Simulation summary

Formula & Case & Functional & Remark & Result & measured \\
\hline
AlInAs$_{2}$(001) [zincblende (100)] with a ZnGeAs$_{2}$(100) overlayer, lattice match 3 & - & r2SCAN+rVV10 with HSE06 band edges & not checked against measurements & hole barrier from the film into the substrate 0.36 eV; electron barrier from the substrate into the film -0.01 eV & - \\
PaAs$_{2}$(001)/AlInAs$_{2}$(100) [zincblende (110)] stack & - & r2SCAN+rVV10 with HSE06 band edges & this method failed a lab check: a barrier's change between two metals on one substrate & Schottky barrier Φ$_{n}$ 0.69 eV; Schottky barrier Φ$_{p}$ 0.71 eV & - \\
cubic ZnS(100)/AlGa$_{3}$N$_{4}$(010) [wurtzite (11-20)] interface & - & r2SCAN+rVV10 & - & work of separation 1.67 J m-2; minimum atom–atom distance between film and substrate 1.92 Å; interface dipole barrier -0.60 eV & - \\
NiSi$_{2}$/O-terminated diamond(100) interface & - & r2SCAN with HSE06 band edges & this method failed its lab check & Schottky barrier Φ$_{n}$ 3.09 eV; Schottky barrier Φ$_{p}$ 2.21 eV & - \\
AlAsSb (81.25% Sb)/AlGaSb (37.5% Al) interface, strained to In$_{0.125}$Ga$_{0.875}$Sb (001) & - & HSE06 with spin–orbit coupling & - & electron barrier from the first layer into the second layer -0.044 eV; hole barrier from the first layer into the second layer -0.340 eV; theoretical bandgap of the first layer 1.368 eV; theoretical bandgap of the second layer 0.983 eV & - \\
amorphous HfSiO$_{4}$/Ir$_{3}$Hf interface & - & r²SCAN & a learned potential made the glass & vacuum work function of the separated metal slab 3.856 eV; work of separation W$_{sep}$ without relaxation 2.111 J m-2 & - \\
Pnnm CuSe2(101) on Pm-3m ZrIr3(100) & - & r2SCAN+rVV10 & - & work of separation 3.50 J m-2; minimum atom–atom distance between film and substrate 2.50 Å; CPD 0.52 eV & - \\
CuInS$_{2}$(110) with a Si(110) overlayer & - & r2SCAN+rVV10 with HSE06 band edges & - & hole barrier from the film into the substrate 0.42 eV & the interface of Si with CuInS2: valence band offset 0.08 eV (in size, core-level XPS) \\
La$_{5}$Si$_{3}$/Si(100) interface, with segregated In & - & r2SCAN with HSE06 band edges & this method failed its lab check & Schottky barrier Φ$_{n}$ 0.41 eV; Schottky barrier Φ$_{p}$ 0.71 eV & - \\
Nb/ZnSe(001) interface & - & r2SCAN with HSE06 band edges & this method failed a lab check: a barrier's change between two contacts on one III–V crystal; this method failed a lab check: a barrier's change between two nitrides or other such compounds on Si or Ge & Schottky barrier Φ$_{n}$ 1.04 eV; Schottky barrier Φ$_{p}$ 1.25 eV & - \\
amorphous La$_{0.8}$Be$_{0.2}$O$_{1.4}$/4H-SiC heterojunction & - & r2SCAN with hybrid band edges & a learned potential made the glass & hole barrier from the semiconductor into the insulator 1.788 eV & - \\
chlorine interstitial at the NiGe(212)/Ge(001) interface & sheet concentration of 0.78×10¹⁴ atoms/cm² & r²SCAN & another sort of site lies lower; the contact is strongly strained; an idealized interface; this method failed its lab check & impurity energy at the interface relative to the Ge interior -1.98 eV; bulk-to-interface segregation energy ΔE$_{seg}$ (NiGe bulk reference) -3.08 eV & - \\